Computed values

Ba2LaBiO6 [Fm-3m]
functional: DFT-r2SCAN
first-stage gravimetric O2 release capacity: 2.2 %

PbCaNa2O4 [#13], species: O2, start: crystal
functional: DFT-PBE
first-stage gravimetric O2 release capacity: 4.5 %

MnK3O4 [#121]
functional: r2SCAN+U
first-stage gravimetric O2 release capacity: 6.8 %

Ca2Fe3O8 [C2], species: O2, start: crystal
functional: DFT-r2SCAN
first-stage gravimetric O2 release capacity: 2.8 %

RbO3 [P21], species: O2, start: crystal
functional: DFT-r2SCAN
first-stage gravimetric O2 release capacity: 12.0 %

K2O7Cl [#31], species: O2, start: crystal
functional: DFT-r2SCAN
first-stage gravimetric O2 release capacity: 35.5 %

CuSiO3 [#51]
functional: DFT-r2SCAN
first-stage gravimetric O2 release capacity: 11.5 %

Li2SrPbO4 [I-42m]
functional: DFT-r2SCAN
first-stage gravimetric O2 release capacity: 1.7 %

CrKRbO4 [#156]
functional: DFT-r2SCAN
first-stage gravimetric O2 release capacity: 2.9 %

La2PbCaO6 [#14]
functional: DFT-r2SCAN
first-stage gravimetric O2 release capacity: 1.3 %

FeNdBa2O5 [#46]
functional: r2SCAN+U
first-stage gravimetric O2 release capacity: 1.3 %

TlRb5O4 [#18]
functional: DFT-r2SCAN
first-stage gravimetric O2 release capacity: 2.3 %

BiLa2NaO6 [#14]
functional: DFT-r2SCAN
first-stage gravimetric O2 release capacity: 1.3 %

Ag2BaKO4 [#123]
functional: DFT-r2SCAN
first-stage gravimetric O2 release capacity: 3.5 %

Co4BaRa3O12 [#8]
functional: r2SCAN+U
first-stage gravimetric O2 release capacity: 1.3 %

AgNa2O2 [#71]
functional: DFT-r2SCAN
first-stage gravimetric O2 release capacity: 4.3 %

Cu2PO4Cl [#14]
functional: DFT-r2SCAN
first-stage gravimetric O2 release capacity: 2.5 %

PbCs4O4 [#63]
functional: DFT-r2SCAN
first-stage gravimetric O2 release capacity: 2.0 %

KRbO2 [#59]
functional: DFT-r2SCAN
first-stage gravimetric O2 release capacity: 5.1 %

Na3MnO4 [Pmn21]
functional: r2SCAN+U
first-stage gravimetric O2 release capacity: 4.3 %

Sr2TlLiO4 [#10]
functional: a search for the first decomposition (r2SCAN), in part estimated by learned potentials
first-stage gravimetric O2 release capacity: 2.8 %

Rb3MnO4 [P21/m]
functional: a search for the first decomposition (r2SCAN+U), in part estimated by learned potentials
first-stage gravimetric O2 release capacity: 4.3 %

NiLi2O2F [#12]
functional: r2SCAN+U
first-stage gravimetric O2 release capacity: 6.5 %

NiLi2IO6 [#146]
functional: r2SCAN+U
first-stage gravimetric O2 release capacity: 4.1 %